Computed values

Within B2GP-PLYP-D3(BJ)//ωB97X-D3(BJ), gaseous SeH(SiH3) (name: hydrido(silyl)selenium) (remark: not checked against measurements) is found to have a vertical ionization energy of 9.36 eV and an adiabatic ionization energy of 9.10 eV.

Within ωB97M-V//ωB97X-D3(BJ), gaseous AlF3(PMe3) (name: trifluoro(trimethylphosphine)aluminium) (remark: not checked against measurements) is found to have a vertical ionization energy of 10.65 eV and an adiabatic ionization energy (the cation is in loosely held pieces) of 9.04 eV.

Within PBE0-D3(BJ)//ωB97X-D3(BJ), gaseous MoCl4(NEt2) (name: tetrachloro(diethylamido)molybdenum) (remark: not checked against measurements) is found to have a vertical ionization energy of 8.22 eV, a vertical electron affinity of 2.70 eV, an adiabatic electron affinity of 3.43 eV and an anion vertical detachment energy of 3.65 eV.

Within r²SCAN-D4//ωB97X-D3(BJ), gaseous Rh(CO)(PMe3) (name: carbonyl(trimethylphosphine)rhodium) (remark: not checked against measurements) is found to have a vertical ionization energy of 6.71 eV, an adiabatic ionization energy of 5.95 eV, a vertical electron affinity of 0.86 eV, an adiabatic electron affinity of 1.33 eV and an anion vertical detachment energy of 1.71 eV.

gaseous InH2F (name: fluorodihydridoindium) was studied in r²SCAN-D4//ωB97X-D3(BJ) (remark: not checked against measurements), where its vertical ionization energy equals 10.93 eV, its adiabatic ionization energy (the cation is rearranged) equals 8.19 eV, its vertical electron affinity equals 0.44 eV, its adiabatic electron affinity equals 0.97 eV and its anion vertical detachment energy equals 1.81 eV.

Within B2GP-PLYP-D3(BJ)//ωB97X-D3(BJ), gaseous Ru(CO)2(NH3) (name: amminedicarbonylruthenium) (remark: not checked against measurements) is found to have a vertical ionization energy of 7.10 eV, an adiabatic ionization energy of 7.03 eV, a vertical electron affinity of 0.45 eV, an adiabatic electron affinity of 0.66 eV and an anion vertical detachment energy of 0.76 eV.

gaseous SnMeCl3 (name: trichloro(methyl)tin) was studied in r²SCAN-D4//ωB97X-D3(BJ) (remark: not checked against measurements), where its vertical ionization energy equals 10.59 eV, its adiabatic ionization energy equals 10.18 eV, its vertical electron affinity equals 0.42 eV, its adiabatic electron affinity equals 1.89 eV and its anion vertical detachment energy equals 3.12 eV.

Within r²SCAN-D4//ωB97X-D3(BJ), gaseous InCl(PH3) (name: chloro(phosphine)indium) (remark: not checked against measurements) is found to have a vertical ionization energy of 8.66 eV, an adiabatic ionization energy of 8.13 eV, a vertical electron affinity of 0.38 eV, an adiabatic electron affinity of 0.50 eV and an anion vertical detachment energy of 0.58 eV.

gaseous S(OH)(OiPr) (name: hydroxo(isopropoxo)sulfur) was studied in ωB97M-V//ωB97X-D3(BJ) (remark: not checked against measurements), where its vertical ionization energy equals 8.76 eV, its adiabatic ionization energy equals 8.09 eV, its adiabatic electron affinity (the anion is rearranged) equals 1.17 eV and its anion vertical detachment energy (the anion is rearranged) equals 2.19 eV.

gaseous Me2S2 (name: dimethyl disulfide) was studied in ωB97M-V//ωB97X-D3(BJ), where its vertical ionization energy equals 8.88 eV, its adiabatic ionization energy equals 7.99 eV and its adiabatic electron affinity equals 0.08 eV.

gaseous GaCl3(C2H4) (name: trichloro(ethylene)gallium) was studied in PBE0-D3(BJ)//ωB97X-D3(BJ) (remark: not checked against measurements), where its vertical ionization energy equals 10.76 eV, its adiabatic electron affinity equals 2.16 eV and its anion vertical detachment energy equals 3.43 eV.

Within B2GP-PLYP-D3(BJ)//ωB97X-D3(BJ), gaseous SeH(CF3) (name: hydrido(trifluoromethyl)selenium) is found to have a vertical ionization energy of 10.20 eV.